Simulation summary

At the MACE-MPA-0 (machine-learned potential) level, PtIr3Al4 (Im-3m) (remark: doubtful: the cell is unstable against strain in DFT) shows a Voigt–Reuss–Hill shear modulus of 53.48 GPa, a Young's modulus E in the Hill approximation of 149.4 GPa, a C11 of 262.9 GPa, a C12 of 229.5 GPa, a C44 of 110.4 GPa and a Poisson's ratio νH in the Hill approximation of 0.397.
At the MACE-MPA-0 (machine-learned potential) level, triclinic Zr₆RuC (P-1) shows a Voigt–Reuss–Hill shear modulus of 37.44 GPa, a Young's modulus E in the Hill approximation of 101.4 GPa, a Poisson's ratio νH in the Hill approximation of 0.354, a longitudinal acoustic velocity (polycrystalline average) of 4.841 km/s, an isotropic aggregate VS of 2.301 km/s and a θD from elastic constants of 286.9 K.